Calculated properties

HgMg3Te3Se in R3m | PBEsol+D3(BJ) (remark: doubtful: it includes the strain energy of another functional's geometry) | energy of mixing from HgMg3Se4 and HgMg3Te4 in the P-43m structure: 10.97 meV/atom